DFT results

formula, symmetry, system, method, result
Al7BN8, Cm, "Ti on Al's site, an ordered alloy, on the 4b site with 4 N neighbours at a mean 1.90 Å", r²SCAN, "nearest-neighbour Ti–N distance, charge state +1 1.89 Å; magnitude of the Ti displacement from its lattice site for defect charge +1 0.07 Å; nearest-neighbour Ti–N distance, charge state 0 1.97 Å; magnitude of the Ti displacement from its lattice site for defect charge 0 0.11 Å; nearest-neighbour Ti–N distance, charge state -2 2.01 Å; magnitude of the Ti displacement from its lattice site for defect charge -2 0.29 Å"
BN, F-43m, Ti on B's site, DD-RSH-CAM, "nearest-neighbour Ti–N distance, charge state +1 1.79 Å; magnitude of the Ti displacement from its lattice site for defect charge +1 0.02 Å; nearest-neighbour Ti–N distance, charge state 0 1.83 Å; magnitude of the Ti displacement from its lattice site for defect charge 0 0.02 Å; nearest-neighbour Ti–N distance, charge state -1 1.88 Å; magnitude of the Ti displacement from its lattice site for defect charge -1 0.01 Å"
InAl7N8, Cm, "Ti on In's site, an ordered alloy", r²SCAN, "nearest-neighbour Ti–N distance, charge state +1 1.93 Å; magnitude of the Ti displacement from its lattice site for defect charge +1 0.03 Å"
wurtzite GaN, P6₃mc, substitutional titanium on the gallium site (Ti_Ga), r²SCAN, "nearest-neighbour Ti–N distance, charge state +1 1.94 Å; magnitude of the Ti displacement from its lattice site for defect charge +1 0.03 Å; nearest-neighbour Ti–N distance, charge state 0 1.97 Å; magnitude of the Ti displacement from its lattice site for defect charge 0 0.07 Å"